{"compound": "enargite-type copper selenophosphate", "system": "iron on the copper site (site 2 of 2), site fraction 1/12", "method": "SCAN+rVV10", "remark": "doubtful: it includes the strain energy of another functional's geometry", "energy of substitution [eV]": 0.40}
{"compound": "Ga2AlBP4", "space_group": "P3m1", "system": "silicon on the phosphorus site (next to 1 Al and 3 Ga), site fraction 1/16", "method": "HSE06 hybrid DFT", "energy of substitution [eV]": 2.23}
{"compound": "GdV2O4", "space_group": "I4_1/amd", "system": "lanthanum on the gadolinium site, site fraction 1/4", "method": "GGA-PBEsol", "remark": "not the ground state", "energy of substitution [eV]": 0.47}
{"compound": "zirconium monosulfide (ZrS)", "space_group": "I4_1md", "system": "tungsten on the zirconium site, site fraction 1/18", "method": "r2SCAN meta-GGA", "energy of substitution [eV]": 4.53}
{"compound": "Ga4SnSb2Te", "space_group": "I-42m", "system": "bismuth on the tellurium site, site fraction 1/4", "method": "GGA-PBEsol", "energy of substitution [eV]": 0.81}
{"compound": "Ca5Ga3", "space_group": "Fmmm", "system": "sodium on the calcium site (4-fold site), site fraction 1/20", "method": "r2SCAN meta-GGA", "energy of substitution [eV]": 0.62}
{"compound": "Zr3IrNi2Zn3", "space_group": "P-62m", "system": "Co substituting for Ni, 1 in 6", "method": "HSE06 hybrid DFT", "remark": "doubtful: it includes the strain energy of another functional's geometry", "energy of substitution [eV]": 0.82}
{"compound": "wurtz-stannite Cu2CdSiS4", "system": "tantalum on the copper site, site fraction 1/8", "method": "SevenNet-0 (machine-learned potential)", "energy of substitution [eV]": 1.45}
{"compound": "perovskite strontium hafnium sulfide", "space_group": "Pnma", "system": "lead on the strontium site, site fraction 1/8", "method": "AM05", "remark": "doubtful: it includes the strain energy of another functional's geometry", "energy of substitution [eV]": 3.72}
{"compound": "Ag6InAl", "space_group": "P4/mmm", "system": "cadmium on the silver site (next to 8 Ag, 2 Al and 2 In), site fraction 1/24", "method": "GGA-PBEsol", "energy of substitution [eV]": 0.07}
{"compound": "Pd2AgCu5", "space_group": "I4/mmm", "system": "Au substituting for Cu (next to 2 Ag, 6 Cu and 4 Pd), 1 in 20", "method": "r2SCAN meta-GGA", "energy of substitution [eV]": 0.03}
{"compound": "antifluorite dimagnesium carbide", "system": "manganese on the magnesium site, site fraction 1/32", "method": "r2SCAN+rVV10", "energy of substitution [eV]": 0.39}
{"compound": "CaSc2MoO6", "space_group": "R3", "system": "H substituting for O (4-fold site), 1 in 24", "method": "r2SCAN meta-GGA", "remark": "doubtful: the cells may differ in a second way, such as a distortion that only some of them made, so their differences needn't come from the stated change", "energy of substitution [eV]": 3.70}
{"compound": "bronze-phase titania", "system": "erbium on the titanium site (6-fold site), site fraction 1/12", "method": "GGA-PBEsol", "energy of substitution [eV]": 1.94}
{"compound": "GaAl4PAs4", "space_group": "P1", "system": "Si substituting for As (site 4 of 4), 1 in 12", "method": "BEEF-vdW", "remark": "doubtful: it includes the strain energy of another functional's geometry", "energy of substitution [eV]": 2.04}
{"compound": "SrNbIr2Al", "space_group": "I-4m2", "system": "Zr substituting for Nb, 1 in 5", "method": "PET-OMAD-S (machine-learned potential)", "energy of substitution [eV]": -0.74}
{"compound": "Ba2LaTaO6", "space_group": "R-3", "system": "Sb substituting for Ta, 1 in 4", "method": "BLYP", "remark": "doubtful: it includes the strain energy of another functional's geometry", "energy of substitution [eV]": 5.70}
{"compound": "arsenic dioxide (AsO2)", "system": "phosphorus on the oxygen site (site 1 of 3) in a sheet, site fraction 1/16", "method": "GGA-PBEsol", "energy of substitution [eV]": 3.44}
{"compound": "K3BAs2", "space_group": "C2/c", "system": "sulfur on the arsenic site, site fraction 1/8", "method": "PET-OMat-S (machine-learned potential)", "energy of substitution [eV]": -0.89}
{"compound": "V8Ru", "space_group": "I4/mmm", "system": "niobium on the vanadium site (next to 2 Ru and 6 V), site fraction 1/24", "method": "PET-OMat-S (machine-learned potential)", "energy of substitution [eV]": 0.39}
{"compound": "CuAs7PS7Br", "space_group": "P21/c", "system": "Cl substituting for Br, 1 in 4", "method": "HSE06+D3(BJ)", "energy of substitution [eV]": -0.19}
{"compound": "hafnium germanate (HfGeO4)", "space_group": "I4_1/a", "system": "yttrium on the hafnium site, site fraction 1/4", "method": "GGA-PBEsol", "energy of substitution [eV]": 2.28}
{"compound": "Nb2IrSi2", "space_group": "C2/m", "system": "bismuth on the silicon site (next to 1 Ir, 7 Nb and 1 Si), site fraction 1/12", "method": "HSE06 hybrid DFT", "energy of substitution [eV]": 3.16}
{"compound": "PtAuCuIn", "space_group": "I-4m2", "system": "manganese on the platinum site, site fraction 1/8", "method": "GGA-PBEsol", "energy of substitution [eV]": 1.19}
{"compound": "L12 TiRh3", "system": "gold on the rhodium site, site fraction 1/24", "method": "r2SCAN+SOC", "energy of substitution [eV]": 0.17}
{"compound": "Sb2Se3", "space_group": "P21/m", "system": "As substituting for Se (site 3 of 3), 1 in 24", "method": "r2SCAN-L", "remark": "doubtful: it includes the strain energy of another functional's geometry", "energy of substitution [eV]": 0.83}
{"compound": "ScZrPd4Ga2", "space_group": "P-6m2", "system": "silver on the palladium site (next to 3 Ga, 4 Pd, 3 Sc and 1 Zr), site fraction 1/16", "method": "r2SCAN meta-GGA", "energy of substitution [eV]": 1.25}
{"compound": "Ca3Mg7Ag4", "space_group": "C2/m", "system": "indium on the magnesium site (site 2 of 4), site fraction 1/21", "method": "HSE06 hybrid DFT", "energy of substitution [eV]": -0.42}
{"compound": "Ba3SeO6", "space_group": "R-3", "system": "Sr substituting for Ba (6-fold site), 1 in 9", "method": "r2SCAN meta-GGA", "remark": "doubtful", "energy of substitution [eV]": -0.74}
{"compound": "InAl4AsSb4", "space_group": "R3m", "system": "lead on the indium site, site fraction 1/4", "method": "HSE06 hybrid DFT", "energy of substitution [eV]": 1.29}
{"compound": "Cu3Au-type Pd3Sn", "system": "calcium on the tin site, site fraction 1/8", "method": "r2SCAN meta-GGA", "energy of substitution [eV]": -0.06}
{"compound": "A15 Ta3Au", "system": "niobium on the gold site, site fraction 1/8", "method": "r2SCAN meta-GGA", "energy of substitution [eV]": -0.61}